First-principles data

With transition-state theory on rev-vdW-DF2//r2SCAN+rVV10, we obtain for the reaction RuCp2 → C10H9Ru* + H* (by C-H scission; RuCp2 = bis(cyclopentadienyl)ruthenium) at a full inhibitor layer of acetic acid (bound by AcOH → C2H3O2* + ½ H2; 7.6 per nm²) on clean (0001) surface of ruthenium (lateral cell area 1.57 nm², under 10 Pa of gas) (remark: not checked against measurements; from a constrained structure, not a true saddle; the final products' energy is unknown; the inhibitors move aside, over an unknown barrier; with estimated vibrations) a log10 of the net rate per site in s⁻¹ at 150 °C, ignoring competing reactions of -72.7, a log10 of the net rate per site in s⁻¹ at 250 °C, ignoring competing reactions of -58.9 and a log10 of the net rate per site in s⁻¹ at 350 °C, ignoring competing reactions of -49.5.